According to HSE06 with r²SCAN's spin-orbit shift, monolayer MoS2 stacked on monolayer PtSTe has a calculated bandgap of PtSTe of 1.23 eV and a calculated bandgap of MoS2 of 2.07 eV.

At the HSE06 with r²SCAN's spin-orbit shift level, monolayer WSi2N4 stacked on monolayer Mo0.25W0.75S2 shows a calculated bandgap of Mo0.25W0.75S2 of 2.05 eV and a calculated bandgap of WSi2N4 of 2.73 eV.